{"compound": "H diffusion along the Σ7 (21-30)[0001] symmetric tilt grain boundary in hcp Ru", "method": "DFT-r2SCAN", "remark": "this method missed its lab check", "solute segregation energy from the preferred site in bulk ruthenium (negative for binding) [eV]": -0.30}